ωB97M-V/SMD//B3LYP-D4 gives the first intermediate (INT1) of the Si(OH)₂F-GeH₃ + OH⁻ reaction in water (Si–Ge bond cleavage, cluster model of SiGe) (3 further explicit waters, etchant at 1 mol/L, associative path; at this point: adduct) a Si-Ge Wiberg bond order (bond to the leaving group) of 0.83, an intrinsic atomic orbital charge on the central Si of 1.60 e and an intrinsic atomic orbital charge on the leaving Ge of 0.08 e.

ωB97M-V/SMD//B3LYP-D4 gives the first transition state for H₃PO₄-assisted hydrolysis of the Si–Ge bond in SiH(GeH₃)₂-GeH₃ (SiGe cluster model) in aqueous solution (3 further explicit waters, etchant at 1 mol/L, direct path with no adduct; at this point: Si-O forms, Si-Ge breaks and 2 H transfers) a Si-Ge Wiberg bond order (bond to the leaving group) of 0.24, an intrinsic atomic orbital charge on the central Si of 0.65 e, an intrinsic atomic orbital charge on the leaving Ge of -0.33 e and a Si-O Wiberg bond order (forming bond) of 0.59.

ωB97M-V/SMD//B3LYP-D4 predicts that the second intermediate in the aqueous oxidation of the Si-Ge bond of SiH2(OH)-GeH3 (a cluster model of SiGe) by H2O2 with F⁻ (3 further explicit waters, etchant at 1 mol/L, its parts already together, multistep oxidation; at this point: adduct) has a Si-Ge Wiberg bond order (bond to the leaving group) of 0.95, an intrinsic atomic orbital charge on the central Si of 0.88 e and an intrinsic atomic orbital charge on the leaving Ge of 0.17 e.

ωB97M-V/SMD//B3LYP-D4 predicts that the third transition state in the aqueous cleavage of the Si-Ge bond of SiH2(GeH3)-GeH3 (a cluster model of SiGe) by HF2⁻ (no further explicit waters, etchant at 1 mol/L, associative path; at this point: H transfer) has a Si-Ge Wiberg bond order (bond to the leaving group) of 0.03, an intrinsic atomic orbital charge on the central Si of 0.92 e and an intrinsic atomic orbital charge on the leaving Ge of -0.02 e.